Computed values

Formula & Space group & System & Theory & Remark & Result \\
\hline
Au3Pb & Fm-3m & - & PBEsol & - & density of electronic states g(E) within roughly 0.2 eV on either side of the Fermi level 0.241 states/eV per atom; average Fermi velocity 10.47 10⁵ m/s \\
Zn$_{2}$CaN$_{2}$ & P2/m, no. 10 & - & LDA & doubtful: the average over energy may be far from the value at the Fermi level itself, and can even change the other way & density of electronic states g(E) within roughly 0.2 eV on either side of the Fermi level 0.122 states/eV per atom \\
V$_{2}$CSi & R$\bar{3}$m, no. 166 & - & LDA & - & density of electronic states g(E) within roughly 0.2 eV on either side of the Fermi level 1.020 states/eV per atom; average Fermi velocity 2.774 10⁵ m/s \\
WCuKCl$_{6}$ & F$\bar{4}$3m, no. 216 & using the KNaWCl$_{6}$ cell parameters & WC & - & density of electronic states g(E) within roughly 0.2 eV on either side of the Fermi level 0.788 states/eV per atom \\
TiCoPt2Al2 & Amm2 & - & PBEsol & - & density of electronic states g(E) within roughly 0.2 eV on either side of the Fermi level 0.760 states/eV per atom; highest spin moment of any atom 0.000 μB \\
Ni$_{2}$LaP$_{2}$ & I4/mmm, no. 139 & - & PBEsol & - & density of electronic states g(E) within roughly 0.2 eV on either side of the Fermi level 0.365 states/eV per atom \\
Ag$_{3}$Ge & Pm$\bar{3}$m, no. 221 & - & PBE & - & density of electronic states g(E) within roughly 0.2 eV on either side of the Fermi level 0.336 states/eV per atom; average Fermi velocity 10.02 10⁵ m/s; direction-averaged Drude plasma frequency 7.360 eV; mean ρ$_{0}$ × λ over crystal directions 9.748 10⁻¹⁶ Ω m² \\
zincblende BiGa & - & uniaxial strain ∥ [001]: +1.6%, transverse dimensions constant & MS2 & doubtful: the k-mesh, or the interpolation on it, may be too coarse & density of electronic states g(E) within roughly 0.2 eV on either side of the Fermi level 0.106 states/eV per atom \\
NbMo2 & Fmmm & - & PBEsol & - & density of electronic states g(E) within roughly 0.2 eV on either side of the Fermi level 0.526 states/eV per atom; average Fermi velocity 8.007 10⁵ m/s \\
Ni$_{2}$Sr$_{3}$O$_{5}$ & Immm, no. 71 & - & vdW-DF2 & - & density of electronic states g(E) within roughly 0.2 eV on either side of the Fermi level 0.477 states/eV per atom; spin polarisation of the electronic states near the Fermi level -57.89 %; highest spin moment of any atom 0.395 μB \\
PtGe$_{2}$ & I4/mmm, no. 139 & - & LDA & - & density of electronic states g(E) within roughly 0.2 eV on either side of the Fermi level 0.562 states/eV per atom; average Fermi velocity 6.157 10⁵ m/s \\
Sn$_{2}$GeSi & Pmm2, no. 25 & under uniaxial strain of -1.5% in the [100] direction & PBE & doubtful & density of electronic states g(E) within roughly 0.2 eV on either side of the Fermi level 0.078 states/eV per atom \\
TiZrC$_{2}$ & C2/m, no. 12 & - & PBE & - & density of electronic states g(E) within roughly 0.2 eV on either side of the Fermi level 0.151 states/eV per atom \\
A15 Nb$_{3}$Si & Pm$\bar{3}$n, no. 223 & at 4 GPa & PBEsol & - & density of electronic states g(E) within roughly 0.2 eV on either side of the Fermi level 1.250 states/eV per atom \\
Al$_{2}$CoMn & P4/mmm, no. 123 & under biaxial strain of -2.4% in the (110) plane & PBEsol & - & density of electronic states g(E) within roughly 0.2 eV on either side of the Fermi level 0.624 states/eV per atom; average Fermi velocity 3.196 10⁵ m/s; spin polarisation of the electronic states near the Fermi level -60.10 %; highest spin moment of any atom 1.490 μB; ΔE vs. the undeformed cell 12.63 meV/atom; average in-plane normal stress (+ tensile, − compressive) -7.349 GPa \\
TiSi$_{2}$ & Fm$\bar{3}$m, no. 225 & - & LDA & - & density of electronic states g(E) within roughly 0.2 eV on either side of the Fermi level 1.087 states/eV per atom; average Fermi velocity 3.326 10⁵ m/s; highest spin moment of any atom 0.000 μB \\